Calculated properties

With GLLB-SC, we obtain for tungsten oxytetrabromide (WOBr4) (space group I4) (biaxially strained by -0.75% in the (001) plane) an electron effective mass of 1.10 electron masses.

Calculations on In5AlN6 (space group P3m1) with GFN1-xTB (tight binding) yield a volume of 16.5 Å³ per atom.

With hybrid DFT (HSE06), we obtain for C11b Cr2Al (space group I4/mmm) a density of states within about 0.2 eV of the Fermi level of 0.456 states/eV per atom and a mean Fermi velocity of 5.011 10⁵ m/s.

With DFT-PBEsol, we obtain for Sr2CdO3 (space group I4/mmm) a volume of 15.6 Å³ per atom.

Calculations on C7H7NO2S4 (space group P2_1/c) (at 3 GPa) with rVV10 (remark: doubtful) yield an electron effective mass of 3.51 electron masses.

With DSH, we obtain for cyclohexasulfur (sulfur) a theoretical band gap of 4.25 eV. When S (native sulfur, Fddd) is measured, the band gap is 2.6 eV (approximate).

With DFT-PBEsol, we obtain for tetragonal rutile tin dioxide (uniaxially strained by +1.6% along [110], zero transverse strain) an energy relative to the unstrained cell of 3.410 meV/atom and a uniaxial stress, positive in tension of 5.866 GPa.

With DFT (r2SCAN), we obtain for NiCuAl2 (space group P4/mmm) a lowest optical phonon at the zone centre (negative if imaginary) of 152.9 cm⁻¹.

Calculations on Sc5In2N7 (space group C2/m) (48% unlike-species pairs, C2/m ordering) with DFT (r2SCAN) yield an energy relative to the C2/m order with 38% unlike pairs of 6.047 meV/atom.

With hybrid DFT (HSE06), we obtain for GaAl3P2As2 (space group Amm2) (biaxially strained by -2.4% in the (010) plane) a theoretical band gap of 1.71 eV.

With GLLB-SC, we obtain for Al2TeS4 (space group C2/m) ([010], [100] shear strain component = +1.5%) a theoretical smallest direct gap of 2.881 eV.

Calculations on V8Ga4BC3 (space group R3m) (biaxially strained by +1.6% in the (0001) plane) with PET-MAD-S 1.6 (machine-learned potential) yield a volume of 12.2 Å³ per atom.

Calculations on Mg2HfPb (space group P4/mmm) ([100], [001] shear strain component = +6.75%) with WC yield a density of states within about 0.2 eV of the Fermi level of 0.479 states/eV per atom and a mean Fermi velocity of 5.689 10⁵ m/s.

Calculations on V5MnOs4 (space group P4/mmm) with MACE-MPA-0 (machine-learned potential) yield a bulk modulus of 262 GPa.

Calculations on LuCr2AlO6 (space group R3) with TASK yield an electron effective mass of 1.75 electron masses.

With hybrid DFT (HSE06), we obtain for Hg2Mn2STe3 (space group Pmmm) (remark: doubtful: it includes the strain energy of another functional's geometry) a formation energy of -0.36 eV per atom.